DFT results

InAlP2, P-4m2 phase, with 1.56% of P replaced by Ge (3.4 × 10^20 cm^-3), ordered alloy supercell, periodic charge-neutral doping, pristine r2SCAN lattice constants, SOC not included / LAK on r2SCAN geometries (remark: not checked against measurements) / magnetic moment per dopant 1 μB / magnetic moment on Ge 0.21 μB / magnetic moment on Ge's neighbors 0.14 μB
4H-SiC (P63mc) with a substitutional Mn concentration of 3.0×10²¹/cm³ (6.25% of Si lattice sites), neutral impurity under periodic boundary conditions, cubic-like (k) site surrounded by 4 C, site-symmetry group 3m, cell held at the undoped r2SCAN lattice, without spin-orbit coupling / LAK on r2SCAN geometries (remark: not checked against measurements; another form is close in energy, and other methods may prefer it) / magnetic moment per dopant 3 μB / magnetic moment on Mn 3.11 μB / magnetic moment on Mn's neighbors -0.36 μB
ZnO (space group P63mc) doped with 2.6×10²¹ cm⁻³ V (6.25% of the Zn sublattice), neutral dopants arranged periodically, fixed undoped r2SCAN cell, without spin-orbit interaction / TASK on r2SCAN geometries (remark: not checked against measurements; dopant states pin the Fermi level, so the carrier count is an estimate) / magnetic moment per dopant 2.27 μB / magnetic moment on V 2.10 μB / magnetic moment on V's neighbors -0.12 μB
α-Ga2O3 (R-3c) with Ta at 3.12% of the Ga positions and a dopant density of 1.3 × 10²¹ /cm³, neutral-dopant supercell, cell held at the pristine r2SCAN lattice, point symmetry 1 at the site, spin-orbit coupling omitted / TASK on r2SCAN geometries (remark: not checked against measurements; another form is close in energy, and other methods may prefer it; dopant states pin the Fermi level, so the carrier count is an estimate) / magnetic moment per dopant 1.31 μB / magnetic moment on Ta 0.98 μB / magnetic moment on Ta's neighbors -0.06 μB
AlN (space group P63mc) doped with 1.3×10²¹ cm⁻³ Sn (2.78% of the Al sublattice), neutral dopants arranged periodically, fixed undoped r2SCAN cell, without spin-orbit interaction / LAK on r2SCAN geometries (remark: not checked against measurements) / magnetic moment per dopant 1 μB / magnetic moment on Sn 0.19 μB / magnetic moment on Sn's neighbors 0.47 μB
3C-SiC (space group F-43m) with 1.56% of the Si atoms replaced by Mg (7.6×10²⁰ cm⁻³), neutral dopants arranged periodically, fixed undoped r2SCAN cell, without spin-orbit interaction / LAK on r2SCAN geometries (remark: not checked against measurements) / magnetic moment per dopant 2 μB / magnetic moment on Mg 0.06 μB / magnetic moment on Mg's neighbors 0.70 μB
ZnSe (F-43m) with Cu on 3.12% of the Zn sites (6.9×10²⁰ cm⁻³), periodic array of neutral dopants, at the undoped r2SCAN lattice, no spin-orbit coupling / r2SCAN meta-GGA (remark: not checked against measurements; its carriers are neither clearly free nor bound) / magnetic moment per dopant 0.88 μB / magnetic moment on Cu 0.25 μB / magnetic moment on Cu's neighbors 0.20 μB